Computed values

formula & symmetry & theory & remark & ΔHf [eV atom⁻¹] & experiment \\
\hline
hexagonal molybdenum mononitride & P63/mmc, hexagonal & DFT-r2SCAN & - & -0.53 & MoN (phase not stated): formation enthalpy -17 kcal/mol \\
tetragonal MnCoPd3Ni3 & P4mm, tetragonal & PET-OMat-S (machine-learned potential) & - & -0.04 & - \\
monoclinic NbMo3S7Se & Pm, monoclinic & r2SCAN+rVV10 & doubtful: it includes the strain energy of another functional's geometry & -1.07 & - \\
trigonal magnesium phosphide & P-3m1, trigonal & PET-OMAD-S (machine-learned potential) & - & -0.64 & Mg3P2 (Ia-3): formation enthalpy -464.6 kJ/mol (298 K, relative to white phosphorus) \\